Calculated properties

We ran HISS on the N interstitial in Hf1 O4 Zr1 (Pc, no. 7) (net spin moment: 1 μB for charge +4, 0 μB for charge +3, metastable defect configuration for charge +3) (remark: one charge is never the lowest (negative U); an unsure charge correction; such values missed their lab check) and found that its PL FWHM (0 K, electron capture, initial charge +4) is 0.68 eV.

We ran r²SCAN on an O atom (bonded to 2 Ga and 1 Zn at 1.80 to 2.19 Å) in amorphous 1:4:1 indium-gallium-zinc oxide (melt-quench model no. 4, without defects) (remark: such values missed their lab check; a learned potential made the glass) and found that its ¹⁷O C_Q is 6.34 MHz and its electric field gradient asymmetry parameter is 0.09.

We ran r2SCAN ΔSCF on a Zn atom (with a share of the trapped electrons; neighbours O at 1.89, 1.98 and 2.48 Å; nearest metal Ga at 2.30 Å; 4.29 Å from the defect) at an O vacancy holding one H (charge -1; as H on metal; the missing O was bonded to 3 Ga; nearest metals Ga at 1.5 Å, Ga at 2.0 Å, Zn at 2.7 Å, Ga at 2.8 Å and Zn at 3.4 Å) in amorphous gallium-zinc oxide (2:1 Ga:Zn) (remark: not checked against measurements; a learned potential made the glass; metals trap two of the electrons; without the cell's charged background, about 0.2 eV higher per unit of positive charge) and found that its Zn 2p XPS binding energy shift vs. the mean over Zn atoms in the defect-free film is -0.40 eV.

We ran r2SCAN on HSE06 geometries on a defect pair of Si-site Ga and a C vacancy in 4H-SiC (4H polytype, charge 0, spin 1/2, on the hexagonal site of Si and the quasi-cubic site of C, about Cs symmetry, nucleus: Si with 3 C at 1.87 to 1.89 Å, with the most spin) (remark: the isotropic part lacks core polarization) and found that its isotropic HFCC of ²⁹Si is -431 MHz and its anisotropic ²⁹Si hyperfine constant b (A∥ = a + 2b) is -47.1 MHz.

We ran DD-PBE0 on HSE06 geometries on a defect pair of Ga-site Si and an As vacancy in zinc-blende GaAs (charge +1, spin 1/2, about Cs symmetry, nucleus: Si with 3 As at 2.39 Å, part of the defect and with the most spin) (remark: this charge is never the stable one) and found that its local spin population from Voronoi analysis is 0.392 electrons.

We ran B3LYP-D4/C-PCM on the aqueous cleavage of the Si-Si bond of SiH(OH)2-SiH3 (a cluster model of silicon) by OH⁻ with N(CH3)4⁺ (3 further explicit waters, etchant at 1 mol/L, its parts already together, associative path) (remark: this method missed its lab check; rough, as its top isn't a saddle) and found that its ΔG(lower → upper point) at T = 25 °C using the barrier-determining pair from ωB97M-V is 68.5 kJ mol⁻¹.

We ran HSE on a defect pair of a substitutional S dopant and a substitutional Se dopant in diamond cubic Si (most stable configuration of each charge state) and found that its ε(+2/+1) − E_VBM at ΔV/V = -1.5% (hydrostatic) is 0.758 eV, its ε(+2/+1) − E_VBM at ΔV/V = +1.5% (hydrostatic) is 0.786 eV, its E_v-referenced +2/+1 charge-state transition energy at -2% biaxial strain in the (001) plane, most favourable orientation is 0.609 eV, its E_v-referenced +2/+1 charge-state transition energy at +2% biaxial strain in the (001) plane, most favourable orientation is 0.573 eV, its defect level E(+2/+1) − E_v in the most stable orientation, uniaxially stressed along [110] to -1% strain is 0.705 eV and its defect level E(+2/+1) − E_v in the most stable orientation, uniaxially stressed along [110] to +1% strain is 0.760 eV.

When the reaction Si-O + H2 → Si-H + H-O of one molecule with one Si-O bond in a-Zn2SiO4 (one representative bond, r = 1.68 Å, attacked atom Si (neighbors O ×4), leaving atom O (neighbors Si ×1, Zn ×3, angles to the bond 87°/108°/108°)) is calculated with PBE0-D3(BJ) on r2SCAN+rVV10 geometries (remark: a learned potential made the glass), the calculated band gap at Γ of the host cell before the molecule is added is 4.85 eV and the calculated E_g (supercell, Γ, pre-reaction complex) is 4.92 eV.

When Al1 Co1 (Pm-3m, no. 221) (under equibiaxial tensile strain in the (110) plane, relaxed along the normal) is calculated with GGA-PBEsol (remark: not checked against measurements), the theoretical biaxial strength at the first true-stress peak is 24.2 GPa and the engineering strain at the ideal biaxial strength is 12 %.

We ran PBEsol ΔSCF on r2SCAN+rVV10 geometries on a Si atom (in Cl3Si; bonded to 3 Cl, and to O of the surface) of the adsorbed product of the step O-H* + SiCl4 → O-SiCl3* + HCl on Ge(100)-(2×1), with one OH and one H on each dimer, and every OH on the same side of the row (coverage 0.78 per nm²) (remark: not checked against measurements; the product may have lower forms) and found that its Si 2p3/2 core-level shift with respect to Si bound to 4 Cl atoms in gaseous SiCl4 is -2.12 eV.

We ran r²SCAN on Ca on Hf's site next to N on O's site in monoclinic HfO2 (P21/c) (in its lowest form at each charge) (remark: the supercell may bias an open shell's anisotropy; not checked against measurements) and found that its rate of change of formation energy with (001) in-plane biaxial tensile strain at charge 0 is -164 meV/% and its strain derivative of the defect formation energy under uniaxial tension along [100], charge state 0 is -59 meV/%.

We ran harmonic transition-state theory on r2SCAN+rVV10//rev-vdW-DF2 on the reaction Si2H6* → 2 SiH3* on Rh(211) precovered with 1.7 hfac per nm² (1.78 nm² cell, hfac: hexafluoroacetylacetonate) (remark: the same calculation in rev-vdW-DF2 missed its lab check on clean surfaces' barriers; an adsorbed state may be short-lived; the layer has a lower arrangement that the search missed; the layer rearranges into a higher form than its reference, and a lower one may exist; the search may have missed a lower arrangement of the layer; the path may rise further; only an estimate, as no saddle converged; the slab's lower magnetic state isn't used) and found that its common logarithm of the rate constant of the back reaction in s⁻¹ per site, at 300 °C and unit coverages is -33.7.

We ran HSE06-D3(BJ)//r2SCAN+rVV10 on the etch step (*O)SiF3 + Cl2(g) → *OCl + SiClF3(g) (Cl2 breaking the last Si-O back bond; once the site has reacted with 2 HF) on α-cristobalite SiO2(101) with a surface NH2 density of 4.9 nm⁻² (1.63 nm² slab model) (remark: not checked against measurements; the surface is metastable, as it has a lower form) and found that its energy of adsorption before reaction (negative = favourable) is -0.40 eV, its ΔE_rxn with reactants and products at infinite separation is 1.56 eV, its reaction energy before product desorption (relative to isolated reactants) is 1.24 eV and its E_des of the gaseous product is 0.32 eV.

When gaseous GaCl3(AsH3) (name: (arsine)trichlorogallium) is calculated with binary-encounter-Bethe (BEB) theory on G0W0 levels//ωB97X-D3(BJ) (remark: not checked against measurements), the electron-impact total ionization cross section (TICS) at 100 eV is 17.1 Å², the electron-impact total ionization cross section (TICS) at 200 eV is 13.3 Å², the electron-impact total ionization cross section (TICS) at 500 eV is 7.86 Å² and the electron-impact total ionization cross section (TICS) at 1000 eV is 4.82 Å².

When the second transition state in the aqueous oxidation of the Si-Si bond of Si(OH)3-SiH2PH2 (a cluster model of phosphorus-doped silicon) by peracetic acid (3 further explicit waters, etchant at 1 mol/L, multistep oxidation; at this point: H transfer) is calculated with B3LYP-D4/C-PCM, the Si-Si bond distance (bond to the leaving group) is 2.370 angstrom and the imag. freq. (abs. value) is 578 cm⁻¹.

We ran RPBE//rev-vdW-DF2 on *CH2CCH + *O → *CHCCH + *OH on Ir(100) and found that its barrier height from the separately adsorbed reactants is 1.04 eV.

When Li on Ga's site next to Mn on Ga's site in wurtzite GaN (P63mc) (charge 0, spin 1, about Cs symmetry, nucleus: Ga with 4 N at 1.87 to 2.04 Å, 3.21 Å from the atom with the most spin, mean of 2 alike) is calculated with DD-PBE0 on HSE06 geometries, the ⁶⁹Ga quadrupole coupling constant is -28.6 MHz and the local spin population from Voronoi analysis is 0.007 electrons.

When an ordered monolayer of the carboxylic acid C11H5F17O2 (R-COOH → RCOO* + H*, R = 1H,1H,2H,2H-perfluorodecyl, H* on a surface anion) on clean β-Ga2O3(010) (molecular coverage 1.46 nm⁻², 1 per periodic cell) is calculated with rev-vdW-DF2 (remark: this kind of calculation missed its lab check), the z_max(molecules) − z_max(uncoated surface), excluding H atoms is 6.7 angstrom.

When Si-O bond breaking by H2O2(aq), without O-O scission, in SiO2 modeled as a SiF3-OSiH3 cluster (with 3 extra explicit water molecules and 1 M etchant, via an associative route) is calculated with DLPNO-CCSD(T)/CBS//B3LYP-D4 plus ωB97M-V/SMD solvation (remark: this method missed its lab check; the change with temperature is unreliable), the per-bond log10 TST rate (rate in s⁻¹) for 1 M etchant at T = 80 °C is 0.1.

We ran harmonic transition-state theory on optB88-vdW//rev-vdW-DF2 on the reaction AlCpI* → Al(Cp)* + I* on Al/Rh-terminated RhAl(110) (remark: the same calculation in rev-vdW-DF2 missed its lab check on barriers; an adsorbate's ring lies on the surface, and has nearly left its metal; the barrier may be far too high, as the path may not begin at the reactant's lowest pose) and found that its 200 °C forward rate constant, log10(k/s⁻¹) is 10.7, its 300 °C forward rate constant, log10(k/s⁻¹) is 11.3 and its 400 °C forward rate constant, log10(k/s⁻¹) is 11.7.

We ran HSE on Zn on La's site in hexagonal La2O3 (P-3m1) (charge +1, spin 1, about Cs symmetry, nucleus: La with 7 O at 2.35 to 2.81 Å, 2.76 Å from the atom with the most spin, mean of 2 alike) (remark: a lower, rearranged state exists; the isotropic part lacks core polarization) and found that its ¹³⁹La Fermi contact hyperfine coupling is -7.04 MHz and its b(¹³⁹La) (A∥ = a_iso + 2b) is -0.63 MHz.

When a substitutional chlorine impurity (Cl_O) in amorphous In-Ga-Zn-O of composition In:Ga:Zn = 5:1:6 (E_F at CBM, vs. ½Cl2 and ½O2, original O-site coordination: 1 Ga (1.87 Å) + 3 Zn (2.02, 2.10, 2.14 Å)) is calculated with HSE (remark: a learned potential made the glass; not checked against measurements; one site in one model; may include the glass's own relaxation; includes a lasting rearrangement of the glass), the formation energy of the defect in the +1 charge state is 0.64 eV.

When cubic BN (F-43m) with Sn on 6.25% of the B sites (5.3×10²¹ cm⁻³) (periodic array of neutral dopants, at the undoped r2SCAN lattice, no spin-orbit coupling) is calculated with TASK on r2SCAN geometries (remark: the same calculation in HSE06 missed its lab check; the Fermi level is uncertain), the Fermi level with the valence band maximum set to zero is 6.038 eV.

When Pt (Fm-3m, no. 225) (under uniaxial tension along [100], all other stress components relaxed) is calculated with r²SCAN (remark: not checked against measurements; a lower, probably false magnetic state was set aside; sensitive to the electronic smearing; in r2SCAN an instability sets in before the peak), the engineering strain at the peak of the tensile stress–strain curve is 30 %.

When a hydroxyl's O at an O vacancy holding two H (charge +2) in amorphous In-Ga-Zn oxide (In:Ga:Zn = 1:3:6) is calculated with LAK ΔSCF on r2SCAN geometries (remark: a learned potential made the glass; without the cell's charged background, about 0.2 eV higher per unit of positive charge; some sites aren't minima in HSE06; some sites include a lasting rearrangement of the glass), the avg. ΔBE(O 1s) (8 sites, vs. mean O BE of the defect-free film) is 1.67 eV, the E_b(O 1s, lowest of 8 sites) − E_b(O 1s, defect-free film mean) is 1.14 eV and the O 1s BE shift vs. the defect-free film's O mean (highest of 8 sites) is 2.22 eV.

When a germanium dangling bond with two Si back-bonds and one Ge back-bond near the SiO2/Si0.5Ge0.5(001) interface, Si0.5Ge0.5 relaxed (0.9 Å into the Si0.5Ge0.5 from interface 1, total charge -1, reaction: Ge-H + H in a bond of the channel → bare Ge + H2) is calculated with r2SCAN + transition-state theory with a kT/h prefactor (remark: one path at one site in one model; the bonds that change differ from those named; the same calculation in HSE06 missed its lab check), the log10 of the ZPE-corrected forward rate constant in s⁻¹ at 125 °C is 8.4, the log10 of the ZPE-corrected forward rate constant in s⁻¹ at 400 °C is 10.5, the zero-point-corrected log10 of the reverse reaction rate in s⁻¹ at 125 °C is 10.2 and the zero-point-corrected log10 of the reverse reaction rate in s⁻¹ at 400 °C is 11.5.

When the etch reaction HfF4(s) + 3 NH3(g) → HfF(NH2)3(g) + 3 HF(g) of bulk solid HfF4 (C2/c) is calculated with ωB97M-V//r2SCAN+rVV10 (remark: only r2SCAN+rVV10 has a lab check's verdict), the energy change of the overall reaction per etched atom is 6.30 eV.

When Sn-site Ca in tetragonal rutile SnO2 (spin-polarized, total moment 1 μB at charge state -1 and 0 μB at charge state -2) is calculated with r2SCAN + one-dimensional multiphonon theory with HSE06 coupling (remark: from an extrapolated curve; near or past the s-wave limit, so it only shows fast capture; such values missed their lab check badly, and real capture can be far faster), the hole capture cross-section σ_p at 300 K via direct multiphonon emission, defect charge q = -2 before capture is 1.4e-13 cm².

When an O atom (bonded to 3 In and 1 Ga; 2.55 Å from the defect) at interstitial H (charge +1; as a hydroxyl; nearest metals Ga at 2.5 Å, In at 2.6 Å, Ga at 2.6 Å, In at 2.7 Å and In at 2.8 Å) in amorphous In-Ga-Zn oxide (In:Ga:Zn = 3:2:1) is calculated with HSE06 on r2SCAN geometries (remark: such values missed their lab check; a learned potential made the glass), the ¹⁷O C_Q is 2.27 MHz.

When a defect pair of a Si-on-N antisite and the H interstitial in β-Si3N4 (P63/m, no. 176) (N site surrounded by 3 Si atoms averaging 1.74 Å away, m_tot(q = 0) = 0 μB, m_tot(q = -1) = 1 μB) is calculated with HISS + one-dimensional multiphonon theory with HSE06 coupling (remark: one charge is never the lowest (negative U); one vibration describes it poorly; other routes probably dominate; such values missed their lab check badly, and real capture can be far faster), the direct nonradiative multiphonon electron capture cross section at T = 300 K, initial charge state 0 is 7.7e-17 cm².

We ran GGA-PBEsol on an isolated In adatom on clean wurtzite ZnO(10-10) (remark: the same calculation in r2SCAN+rVV10 missed its lab check on metal adatoms) and found that its E_ads (vs. isolated atom, negative = bound) is -2.456 eV.

We ran r²SCAN on a free-standing 1.95 nm diameter [100] nanowire of Mo (Im-3m) (60 atoms per repeat, 300 K, current along the wire) (remark: not checked against measurements) and found that its ballistic conductance G_b with E_F shifted by -0.2 eV is 33.0 G₀, its ballistic conductance G_b with E_F shifted by -0.1 eV is 34.2 G₀, its ballistic conductance G_b with E_F shifted by +0.1 eV is 27.6 G₀ and its ballistic conductance G_b with E_F shifted by +0.2 eV is 35.1 G₀.